YAgO₂ [R-3m, no. 166]
functional: HSE06 with spin-orbit coupling where it matters, at 300 K
electron density-of-states effective mass (HSE06): 0.68 mₑ

Sr2Be(SO4)(OH)2F2 [C2]
functional: HSE06 with spin-orbit coupling where it matters, at 300 K
electron density-of-states effective mass (HSE06): 0.53 mₑ